First-principles data

crystal & case & functional & remark & result \\
\hline
amorphous SiO2 with 4.1 OH per nm² & HfCl4 adsorbed on a full inhibitor layer of butyl(dimethylamino)dimethylsilane (bound by SiMe2(nBu)(NMe2) + H* → SiC6H15* + C2H7N; 2.1 per nm²), less one molecule per cell,, 1.45 nm² cell & transition-state theory on ωB97M-V//r2SCAN+rVV10 & not checked against measurements; one patch of a glass that a learned potential made; the slab has a lower form; with estimated vibrations & Arrhenius desorption activation energy of the intact molecule at 250 °C 1.03 eV; log10 of the molecular desorption rate constant in s⁻¹ at 150 °C 5.5; log10 of the molecular desorption rate constant in s⁻¹ at 250 °C 7.9; log10 of the molecular desorption rate constant in s⁻¹ at 350 °C 9.5 \\
a-InGaZnO$_4$ model prepared by cooling at 3 K/ps & Zn atom (bonded to 4 O; 3.79 Å from the defect) at an O vacancy (charge +2; the missing O was bonded to 3 Ga; nearest metals Ga at 1.7 Å, Ga at 2.1 Å, Ga at 2.7 Å, Ga at 2.7 Å and In at 3.3 Å) & HSE06 on r2SCAN geometries & such values missed their lab check; a learned potential made the glass; includes a lasting rearrangement of the glass & QCC C_Q for Zn-67 14.4 MHz \\